Calculated properties

O5SiW in Pmma, No. 51
functional: PBEsol
mass density: 6.350 g/cc
average nearest-neighbour interatomic distance: 1.774 angstrom
a: 7.539 angstrom
lattice constant b: 3.643 angstrom
c lattice constant: 5.558 angstrom
first-shell ⟨d⟩ at the Si site: 1.943 angstrom

Au5Br4H in I4/mmm, No. 139
functional: PET-OMAD-S+D3(BJ) (machine-learned potential)
ΔEf: 0.07 eV/atom